First-principles data

1. HfZr₂MoC₄ (#12), (010)-oriented surface, thickness t = 8.1 Å: DFT (r2SCAN) (remark: doubtful: it includes the strain energy of another functional's geometry) γ_surf 3.07 J/m²
2. IrCo (#164), (101̄0)-oriented surface, thickness t = 9.2 Å: DFT (r2SCAN) (remark: doubtful: it includes the strain energy of another functional's geometry) γ_surf 2.32 J/m²
3. TiMo₈ (#139), (100)-oriented surface, thickness t = 9.4 Å: vdW-DF3-opt1 (remark: doubtful: it includes the strain energy of another functional's geometry) γ_surf 3.73 J/m²
4. HfCoGe (#62), (100)-oriented surface, thickness t = 16.0 Å: TM (remark: doubtful: it includes the strain energy of another functional's geometry) γ_surf 2.65 J/m²
5. Ag2Te3 (Immm), (010) surface, 8.7 Å film: r2SCAN+D3(BJ) γ_surf 0.61 J/m²
6. CaAg₃In (#107), (100)-oriented surface, thickness t = 4.1 Å: HISS+SOC (remark: doubtful: it includes the strain energy of another functional's geometry) γ_surf 0.71 J/m²
7. BaY₂NiO₅ (#71), (100)-oriented surface, thickness t = 5.6 Å: MACE-MPA-0 (machine-learned potential) (remark: not the ground state) γ_surf 1.31 J/m²
8. CoSi (#62), (100)-oriented surface, thickness t = 10.6 Å: DFT (r2SCAN) γ_surf 2.77 J/m²
9. BiInO3 (Pna21), (010) surface, 5.6 Å film: DFT (r2SCAN) γ_surf 0.66 J/m²
10. ordered InP₀.₇₅As₀.₂₅ (#160), (112̄0)-oriented surface, thickness t = 10.5 Å: hybrid DFT (HSE06) γ_surf 0.64 J/m²
11. Ir₃Se₂Te₄ (#12), (110)-oriented surface, thickness t = 3.9 Å: DFT (r2SCAN) γ_surf 0.87 J/m²
12. MgHfZn (#129), (100)-oriented surface, thickness t = 4.8 Å: rev-vdW-DF2 (remark: doubtful: it includes the strain energy of another functional's geometry) γ_surf 1.45 J/m²